Q: What does r²SCAN give for BaCu2Ge (barium copper germanide) [Pmmn]?
A: The electrical resistivity of a square nanowire 8 nm wide at room temperature (r2SCAN, with any SOC correction) is 42.2 μΩ·cm, the electron Drude lifetime τ_D at room temperature from r2SCAN, with spin–orbit correction if any is 16.0 fs, the phonon-limited resistivity at 77 K from the Ziman formula (r2SCAN, including any spin-orbit correction) is 6.63 μΩ·cm, the Drude plasma energy at the r2SCAN level, with any correction for the spin-orbit interaction is 3.01 eV, the phonon-limited TCR at room temperature (r2SCAN, including any SOC correction) is 0.348 % per K and the ratio of the largest to the smallest principal resistivity is 5.00.

Q: What does r²SCAN give for Zr2AlN MAX phase?
A: The electrical resistivity of a square nanowire 8 nm wide at room temperature (r2SCAN, with any SOC correction) is 37.7 μΩ·cm, the τ_Drude(300 K) is 11.9 fs, the phonon-limited resistivity at 77 K from the Ziman formula (r2SCAN, including any spin-orbit correction) is 2.69 μΩ·cm, the unscreened plasma frequency ω_p from the r²SCAN functional is 4.08 eV, the phonon-limited TCR at room temperature (r2SCAN, including any SOC correction) is 0.401 % per K and the ρ_max/ρ_min over directions (r2SCAN, SOC-corrected where applicable) is 1.34.

Q: What does r²SCAN give for Nb3C (niobium carbide) [Pmmn]?
A: The electrical resistivity of a square nanowire 8 nm wide at room temperature (r2SCAN, with any SOC correction) is 37.3 μΩ·cm, the electron Drude lifetime τ_D at room temperature from r2SCAN, with spin–orbit correction if any is 12.3 fs, the phonon-limited resistivity at 77 K from the Ziman formula (r2SCAN, including any spin-orbit correction) is 3.21 μΩ·cm, the Drude plasma energy at the r2SCAN level, with any correction for the spin-orbit interaction is 3.88 eV, the phonon-limited TCR at room temperature (r2SCAN, including any SOC correction) is 0.392 % per K and the ρ_max/ρ_min over directions (r2SCAN, SOC-corrected where applicable) is 1.34.

Task: estimate the r²SCAN result for antiperovskite La3AlN [Pm-3m].
Answer: electrical resistivity of a square nanowire 8 nm wide at room temperature (r2SCAN, with any SOC correction) 56.9 μΩ·cm, electron Drude lifetime τ_D at room temperature from r2SCAN, with spin–orbit correction if any 11.5 fs, resistivity due to phonon scattering at 77 K, calculated with Ziman's formula 6.93 μΩ·cm, Drude plasma energy at the r2SCAN level, with any correction for the spin-orbit interaction 3.27 eV, phonon-limited TCR at room temperature (r2SCAN, including any SOC correction) 0.362 % per K and ρ_max/ρ_min over directions (r2SCAN, SOC-corrected where applicable) 1.00